DFT results

| Crystal | Symmetry | System | Theory | Remark | Formation enthalpy [eV] |
|---|---|---|---|---|---|
| BN | Fmm2 | neutral V$_{N}$, 24-atom supercell, N-rich conditions | rev-vdW-DF2 | - | 7.89 |
| SSeZn$_{2}$ | R3m | neutral S$_{i}$, 28-atom supercell, elemental reference states | DFT (PBEsol) | - | 1.82 |
| γ-brass Cu$_{5}$Zn$_{8}$ | - | neutral V$_{Zn}$ (12-fold site), 26-atom supercell, Zn-rich conditions | MACE-MPA-0 (machine-learned potential) | - | 0.56 |
| GeO$_{4}$Ti | I4$_{1}$/a | neutral V$_{O}$, 24-atom supercell, elemental reference states | DFT (PBEsol) | - | 3.48 |
| Heusler MnCo2Si | Fm-3m | neutral Mn vacancy, 32-atom cell, from the pure elements | DFT-LDA | - | 0.72 |
| Ga2PAs | Cm | neutral P vacancy (site 1 of 2), 32-atom cell, from the pure elements | SevenNet-l3i5 (machine-learned potential) | - | 2.72 |
| Cd$_{4}$S$_{3}$Se$_{3}$Zn$_{2}$ | P3m1 | neutral Se$_{i}$, 36-atom supercell, elemental reference states | WC | doubtful: it includes the strain energy of another functional's geometry | 1.01 |
| HfNTi | Cmmm | neutral V$_{Ti}$, 24-atom supercell, elemental reference states | DFT (PBEsol) | - | 3.73 |
| C | R-3m | neutral C vacancy (site 1 of 2), 36-atom cell, from the pure elements | DFT-LDA | doubtful: it includes the strain energy of another functional's geometry | 8.31 |
| Al$_{3}$Pd$_{2}$ | C2/m | neutral Al$_{Pd}$, 30-atom supercell at -1.5% equibiaxial strain parallel to (11$\bar{2}$0), Al-rich growth conditions | PET-OMat-S (machine-learned potential) | - | 0.23 |
| rutile O$_{2}$V | - | neutral Vac$_{O}$, 24-atom supercell, O-rich conditions | AM05 | doubtful: it includes the strain energy of another functional's geometry | 3.92 |
| Ag$_{4}$In$_{2}$SbSn | Pmm2 | neutral Ag$_{Sn}$, 32-atom supercell, elemental reference states | r2SCAN+rVV10 | doubtful: it includes the strain energy of another functional's geometry | -0.10 |